Computed values

r2SCAN gives Ba2PtCu (space group P21/m) a Ba 5d PDOS at E_F (states/eV/Ba atom) of 0.70, a Pt 5d PDOS at E_F (states/eV/Pt atom) of 0.13 and a Cu 3d PDOS at E_F (states/eV/Cu atom) of 0.057. r2SCAN gives Zr₃SnO₈ (space group I4̄2m) an oxygen 2p occupation number per atom of 4.9 and a centre of gravity of the occupied O 2p states with respect to the top of the valence band of -2.10 eV. r2SCAN+rVV10 gives Ta₂VSe₆ (space group C2/m) a magnitude of the V spin magnetic moment with spin-orbit coupling of 1.95 Bohr magnetons. r2SCAN gives HoGa₃ (space group P6₃/mmc) an interband contribution to ε_2 at 3 eV of 15 and an interband contribution to ε_2 at 5 eV of 7.2.